Calculated properties

Q: What does r2SCAN+U give for Ba3VO5 (I4/mcm)?
A: The Debye mean of the sound speeds is 2.74 km/s, the highest sound speed in any direction is 5.04 km/s, the lowest sound speed in any direction is 1.91 km/s, the acoustic impedance of a polycrystal is 26.7 MRayl and the least lattice thermal conductivity at 300 K by Cahill's model is 0.73 W/(m K).

Task: estimate the r2SCAN+rVV10 result for BiAsTeSe2 (R3m).
Answer: Debye mean of the sound speeds 1.92 km/s, highest sound speed in any direction 3.81 km/s, lowest sound speed in any direction 1.45 km/s, acoustic impedance of a polycrystal 21.0 MRayl and least lattice thermal conductivity at 300 K by Cahill's model 0.40 W/(m K)